compound, space group, case, functional, remark, result, measured
monoclinic cadmium metaniobate, No. 12, "ε_biax = -3.6% in the (001) plane, all other strains zero", DSH, -, onset of the high-absorption region (α ≥ 10/μm) 6.507 eV; reflectance R at λ = 589 nm 11.73 %; refractive index at 589 nm 2.042; k (589 nm) 0.000; refractive index at 193 nm 2.812; k (193 nm) 0.085, -
BaOCl, C2/m, -, PBEsol, -, formation enthalpy -2.11 eV atom⁻¹, -
Sr2LiO2I, R-3m, -, PBEsol, -, volume 23.1 Å3/atom, -
monoclinic Mg₆SSe₂Te₃, No. 6, -, r²SCAN, -, effective mass of electrons 0.26 m_0, -
monoclinic intermetallic Sr₂Au₂InGa₅, No. 5, -, BLYP, -, volume 24.7 Å3/atom, -
Fe2Co3Pt2Ni, Pmm2, -, EAM (force field), -, Voigt–Reuss–Hill shear modulus 73.80 GPa; Hill-averaged Young's modulus 199.6 GPa; Poisson's ratio (Voigt–Reuss–Hill average) 0.352; longitudinal acoustic velocity (polycrystalline average) 4.947 km s⁻¹; isotropic aggregate V_S 2.362 km s⁻¹; Debye temperature Θ_D from the average sound velocity 349.7 K, -
tetragonal intermetallic RuNi₂Ga, No. 123, -, PBEsol, -, density of electronic states g(E) within roughly 0.2 eV on either side of the Fermi level 1.272 states/eV per atom; mean Fermi speed 2.486 10⁵ m/s; spin polarization near the Fermi level -2.57 %; maximum local spin moment 0.078 μ_B, -
3C-silicon carbide, -, "ε_biax = +2% in the (111) plane, all other strains zero", PBEsol, -, ε(0) 10.6, "unstrained SiC (3C, F-43m): static permittivity = 9.7 (300 K)"
tetragonal intermetallic HfAlPd₆, No. 123, -, PBEsol, -, volume 14.9 Å3/atom, -
tetragonal intermetallic Mo₃Fe₂, No. 123, -, r²SCAN, -, calculated VBM–CBM gap 0.00 eV, -
trigonal Ga₄Al₄Se₇S, No. 156, +3% (0001) biaxial strain, rVV10, doubtful: the gap is so narrow that the bands may be crossed or inverted, calculated VBM–CBM gap 0.08 eV, -
monoclinic carbon tetrabromide, No. 15, -, PET-OMat-S+D3(BJ) (machine-learned potential), -, volume 30.0 Å3/atom, -